Simulation summary

PdTl2Br2Cl4 (I4/mmm), (101)-oriented surface, 11.3-Å-thick slab by DFT-r2SCAN → ionization potential 7.00 eV
La3Rh7Au2 (C2/m), neutral La-on-Rh antisite (6-fold site), 36-atom cell by DFT-HSE06 → density of states within about 0.4 eV of the Fermi level 0.514 states/eV per atom
Y6Si2PTe3 (C2/m), neutral tellurium vacancy (site 2 of 2), 36-atom host supercell, chemical potentials taken from the elemental phases by DFT-PBEsol → formation energy 3.77 eV
Hf2ZrIrAu2Al3 (Amm2), (010) surface, 5.8 Å film by DFT-PBEsol → density of states within about 0.2 eV of the Fermi level 0.820 states/eV per atom
Ti2Nb2In (C2/m), (010)-oriented surface, 11.1-Å-thick slab by DFT-r2SCAN → surface energy 1.98 J/m2
Cd2HgSe2Te (Cm), (010) surface, 8.8 Å film by DFT-r2SCAN → surface energy 0.25 J/m2
magnesium silicide (Mg2Si) (Pnma), antimony-on-silicon substitution, 1 of 16 replaced by DFT-r2SCAN → lattice constant a 7.045 Å, lattice constant b 4.215 Å, lattice constant c 8.013 Å, mean distance from the doped site to its 9 nearest neighbours 2.986 Å, change in volume per atom 1.437 %
HfTaFe4 (P-3m1) by DFT-PBEsol (remark: doubtful) → density of states within about 0.4 eV of the Fermi level 1.188 states/eV per atom, spin polarisation near the Fermi level -10.46 %, largest spin moment on one atom 1.351 μB
In7PAs4Sb2 (R3m), neutral arsenic vacancy (site 3 of 4), 42-atom host supercell, chemical potentials taken from the elemental phases by OFR2 (remark: doubtful: it includes the strain energy of another functional's geometry) → formation energy 2.40 eV
MoMnFeAl (P4mm), vanadium-on-manganese substitution, 1 of 8 replaced by vdW-DF-cx (remark: doubtful: it includes the strain energy of another functional's geometry) → substitution energy 0.58 eV
Hf3SnS8 (P2/m), two-dimensional structure, 1-layer slab by DFT (LDA) → electron affinity 6.04 eV
BaV2P2 (I4/mmm), carbon-on-phosphorus substitution, 1 of 10 replaced by DFT-HSE06 → density of states within about 0.4 eV of the Fermi level 0.451 states/eV per atom
HfTaS2Te2 (P3m1), neutral tantalum interstitial, 24-atom host supercell by r²SCAN+D3(BJ) → density of states within about 0.4 eV of the Fermi level 0.344 states/eV per atom
Pb4SSeTe2 (P2/m), neutral sulfur-on-tellurium antisite defect (site 2 of 2), 32-atom host supercell, chemical potentials taken from the elemental phases by LAK (remark: doubtful: the cells may differ in a second way, such as a distortion that only some of them made, so their differences needn't come from the stated change) → formation energy -0.54 eV
Au3Ag4Sn2 (C2/m) by DFT (LDA) (remark: doubtful: it includes the strain energy of another functional's geometry) → formation energy -0.04 eV/atom
LaVO4 (P21/c), S substituting for O (site 2 of 4), 1 in 16 by DFT-r2SCAN → substitution energy 3.37 eV
Li2BaSrBi2 (P-3m1), (11-20)-oriented surface, 9.9-Å-thick slab by HSE12s → ionization potential 3.53 eV
Sc3CoZn2 (P4/mmm) by DFT-r2SCAN → bulk modulus 87 GPa
Ru2CoNi2Al5 (P4/mmm), molybdenum-on-ruthenium substitution, 1 of 8 replaced by r²SCAN+rVV10 (remark: doubtful) → largest spin moment on one atom 1.370 μB
Ra2NaAg3Si2S8 (P2) by PET-MAD-S 1.6 (machine-learned potential) → elastic Debye temperature 207.2 K
Cu3Ti-type Cu3Sn, (001)-oriented surface, 4.8-Å-thick slab by HSEsol (remark: doubtful: it includes the strain energy of another functional's geometry) → surface energy 0.96 J/m2
Ti2WMoC3 (P1), niobium-on-molybdenum substitution, 1 of 4 replaced by DFT-HSE06 → substitution energy -0.73 eV
TiTa2W2Mo4 (C2/m) by DFT-HSE06 → calculated band gap 0.00 eV
LaFI2, Bi substituting for La in a sheet, 1 in 9 by PET-OMat-S+D3(BJ) (machine-learned potential) → substitution energy 5.40 eV
PdIn (P2_13) by TM (remark: doubtful) → density of states within about 0.2 eV of the Fermi level 0.292 states/eV per atom
SrPd12 (Immm), silver-on-palladium substitution (site 2 of 3), 1 of 24 replaced by DFT-HSE06 → substitution energy -0.37 eV
LaCN2F (P2_1/m), (110)-oriented surface, 12.6-Å-thick slab by rev-vdW-DF2 → ionization potential 5.50 eV
PtNiGe2 (P2_1/m), (010)-oriented surface, 5.4-Å-thick slab by DFT-PBEsol → surface energy 1.52 J/m2
Ta3Au2 (I4/mmm) by EAM (force field) (remark: doubtful: it relaxed to a cell whose proportions differ from the given one's by over 8%) → lowest optical phonon at the zone centre (negative if imaginary) 69.44 cm⁻¹
Bi5Se8 (F-43m) by PET-OMat-S (machine-learned potential) (remark: without LO-TO splitting) → highest zone-center phonon 161 cm-1
WAl4 (P1), Fe substituting for Al (site 5 of 7), 1 in 24 by HISS → density of states within about 0.4 eV of the Fermi level 0.209 states/eV per atom, spin polarisation near the Fermi level 9.49 %, net spin moment of the cell 3.335 μB, largest spin moment on one atom 3.352 μB
Ta7WC4 (Pm), neutral carbon interstitial, 24-atom host supercell, chemical potentials taken from the elemental phases by DFT-PBEsol → formation energy -0.28 eV